Calculations on an O atom (bonded to 1 In, 1 Ga and 2 Zn; to 1 Ga and 2 Zn without the defect; 3.70 Å from the defect) at an O vacancy (charge +2; the missing O was bonded to 2 In and 2 Zn; nearest metals In at 2.0 Å, Zn at 2.5 Å, In at 2.6 Å, Zn at 3.1 Å and Zn at 3.3 Å) in amorphous InGaZnO4 with a low mass density of 5.53 g cm⁻³ with LAK on r2SCAN geometries (remark: such values missed their lab check; a learned potential made the glass; includes a lasting rearrangement of the glass; the sign means little, as η is near 1) yield an oxygen-17 quadrupolar coupling C_Q of -2.82 MHz.